Simulation summary

r²SCAN + spin-orbit coupling run on FeRu3Ir4 (C2/m) finished: Fe orbital moment for magnetization along [0.09 0 1] = 0.105 μ_B
r²SCAN+rVV10 run on AuF5 (C2/c), Au-197 Mossbauer data finished: nuclear quadrupole splitting of Au = 1.34 mm/s, EFG V_zz (Au) = 12.6 ×10²¹ V/m², asymmetry parameter η of the Au EFG tensor = 0.18
r²SCAN + spin-orbit coupling run on Hf2ZrCo2Si3 (Cmcm) finished: μ_orb of Zr (spins ∥ a) = 0.014 μ_B
r²SCAN+rVV10 shifted to the HSE06 gap run on C28H26N4O4 (P-1) finished: Abbe coefficient = 11
r2SCAN run on ZrRuIr2 (P4/mmm), Ir-193 Mossbauer data finished: nuclear quadrupole splitting of Ir = 1.43 mm/s, EFG V_zz (Ir) = 8.08 ×10²¹ V/m², asymmetry parameter η of the Ir EFG tensor = 0.97
r²SCAN+rVV10 run on Ba10Bi3Sb3 (P-62m) finished: n-type DOS effective mass = 1.1 m0, effective density of states in the conduction band at 300 K = 2.8e+19 cm^-3, energy difference from the first conduction band to the next with the same spin = 0.00 eV, hole effective mass = 2.7 m0, effective hole mass for density of states calculations = 4.8 m0, N_V (300 K) = 2.6e+20 cm^-3
r²SCAN+rVV10 with HSE06 band edges run on C2/c Bi2Se3O10(110) on Fdd2 Sr3As4(010) (remark: this method missed its lab check) finished: conduction band step from Sr3As4 to Bi2Se3O10 = -0.41 eV
HSE06 run on 3R-MoSeS (R3m), Se on Mo's site finished: trap level E_t − E_v (-/0) = 0.52 eV, trap depth E_c − E_t (-/0) = 0.85 eV, trap level E_t − E_v (2-/-) = 1.19 eV, trap depth E_c − E_t (2-/-) = 0.19 eV